monocation [ZnF(H$_{2}$O)$_{5}$]⁺ in water solution, oct., spin mult. 1 / ωB97M-V/SMD//B3LYP-D4 with no outer waters / partial charge on Zn from IAO population analysis: 1.58 e / fluorine ligand partial charge from intrinsic atomic orbital analysis: -0.88 e / mean IAO charge of the aqua ligands: 0.06 e / most positive H atomic charge (IAO): 0.432 e